Calculated properties

According to r²SCAN+U, Zn2CoPoO6 [C2/c, #15] has a Co magnetic moment of 2.62 μB.
According to r²SCAN, V3Mo8 [C2/m, #12] has an imaginary part of the interband dielectric function at 3 eV of 22 and an imaginary part of the interband dielectric function at 5 eV of 17.
At the r²SCAN+U level, BaSr4Mo5O15 [P4/mmm, #123] shows a calculated E_gap of 0.00 eV.
At the r²SCAN+rVV10 level, PtAuTe4 [C2/m, #12] shows a resistivity–mean free path product along the worst axis of 28.5 ×10⁻¹⁶ Ω m².